{"compound": "bare Ag(111)", "system": "reaction ZnEt2 → ZnEt* + Et* (dissociative adsorption), 1.15 nm² cell", "method": "r²SCAN+rVV10", "transition-state interatomic distance of the Zn–C bond broken in the reaction [Å]": 3.16, "lower-bound estimate of the transition structure's imaginary frequency [cm-1]": 23}